We ran HSE06 on orthorhombic CrNb5 in Cmmm and found that its theoretical energy band gap is 0.0 eV.